First-principles data

La9Co2NiBi3 (space group P-3m1) was studied in MACE-MPA-0 (machine-learned potential), where its transverse speed of sound in a polycrystal equals 1.394 km/s and its elastic Debye temperature equals 149.7 K. Within PET-OMAD-S (machine-learned potential), monoclinic ordered BaSe0.6S0.2Te0.2 (space group Cm) is found to have a transverse speed of sound in a polycrystal of 2.018 km/s and an elastic Debye temperature of 202.6 K. Within DFT-PBEsol, tetragonal Rh8Co (space group I4/mmm) (remark: not the ground state) is found to have a transverse speed of sound in a polycrystal of 3.652 km/s and an elastic Debye temperature of 511.1 K. Within MACE-MPA-0 (machine-learned potential), monoclinic ScCuSeS (space group Cm) is found to have a transverse speed of sound in a polycrystal of 2.642 km/s and an elastic Debye temperature of 325.4 K. Within DFT-PBEsol, CoRh2Se2S2 (space group Imma) is found to have a transverse speed of sound in a polycrystal of 2.504 km/s and an elastic Debye temperature of 328.9 K. orthorhombic Mg2HgHf3Ti3Ag3 (space group Cmm2) was studied in MACE-MPA-0 (machine-learned potential), where its transverse speed of sound in a polycrystal equals 2.045 km/s and its elastic Debye temperature equals 252.2 K. monoclinic ordered Hg0.2Zn0.1Cd0.7S0.4Se0.6 (space group Cm) was studied in Stillinger-Weber (force field), where its transverse speed of sound in a polycrystal equals 2.313 km/s and its elastic Debye temperature equals 258.6 K. Nb4Co4Ga2SbAs (space group I-4) was studied in MACE-MPA-0 (machine-learned potential), where its transverse speed of sound in a polycrystal equals 3.057 km/s and its elastic Debye temperature equals 402.1 K. monoclinic In3GaBNP4 (space group Cm) was studied in PET-MAD-S 1.6 (machine-learned potential), where its transverse speed of sound in a polycrystal equals 2.941 km/s and its elastic Debye temperature equals 365.2 K. monoclinic GdY3Sc4O12 (space group Pm) was studied in SevenNet-l3i5+D3(BJ) (machine-learned potential), where its transverse speed of sound in a polycrystal equals 3.772 km/s and its elastic Debye temperature equals 542.4 K. Within MACE-MPA-0 (machine-learned potential), La2Cu2Al3Ga3 (space group C2) is found to have a transverse speed of sound in a polycrystal of 2.898 km/s and an elastic Debye temperature of 354.7 K. Within DFT-PBEsol, tetragonal Sr4SbAsBr2 (space group I-4m2) is found to have a transverse speed of sound in a polycrystal of 2.050 km/s, an elastic Debye temperature of 210.2 K and a hole mass (harmonic mean over directions) of 0.433 m_e. monoclinic ordered Sr0.5Ca0.5LaAgTe3 (space group Pm) was studied in DFT-r2SCAN, where its transverse speed of sound in a polycrystal equals 1.833 km/s and its elastic Debye temperature equals 189.7 K. Within DFT-HSE06, tetragonal Hf3Sc3Ru4Ga2 (space group I4/mmm) is found to have a transverse speed of sound in a polycrystal of 3.058 km/s and an elastic Debye temperature of 391.4 K. Within MACE-MPA-0 (machine-learned potential), monoclinic La3Y5Bi4As2Te2 (space group Cm) is found to have a transverse speed of sound in a polycrystal of 2.146 km/s and an elastic Debye temperature of 225.5 K. cubic ordered Ta0.75Nb0.25B (space group Pm-3m) was studied in PET-OMat-S (machine-learned potential), where its transverse speed of sound in a polycrystal equals 3.580 km/s and its elastic Debye temperature equals 513.8 K. Within DFT-r2SCAN, monoclinic ordered LaZnSi0.5Ge0.5 (space group C2/m) is found to have a transverse speed of sound in a polycrystal of 3.126 km/s and an elastic Debye temperature of 362.0 K. Within DFT-PBEsol, tetragonal VCo3Ni4 (space group I4/mmm) is found to have a transverse speed of sound in a polycrystal of 3.623 km/s and an elastic Debye temperature of 548.6 K. Within DFT-PBEsol, orthorhombic Mn3Fe5 (space group Pmm2) (remark: doubtful) is found to have a transverse speed of sound in a polycrystal of 4.494 km/s and an elastic Debye temperature of 687.8 K. orthorhombic RhAg2Au6 (space group Immm) was studied in PET-OMat-S (machine-learned potential), where its transverse speed of sound in a polycrystal equals 1.267 km/s and its elastic Debye temperature equals 164.9 K. Within GFN1-xTB (tight binding), Ag16SiGe (space group C2/m) is found to have a transverse speed of sound in a polycrystal of 1.353 km/s and an elastic Debye temperature of 173.2 K. monoclinic ordered IrSbTe0.5S0.5 (space group P21) was studied in MACE-MPA-0+D3(BJ) (machine-learned potential), where its transverse speed of sound in a polycrystal equals 2.713 km/s and its elastic Debye temperature equals 330.1 K. monoclinic MnAg4Pt4 (space group Cm) was studied in PET-OMat-S (machine-learned potential), where its transverse speed of sound in a polycrystal equals 1.774 km/s and its elastic Debye temperature equals 234.5 K. Within DFT-PBEsol, trigonal Tl2LiMnH6 (space group P-3m1) is found to have a transverse speed of sound in a polycrystal of 1.180 km/s and an elastic Debye temperature of 173.1 K.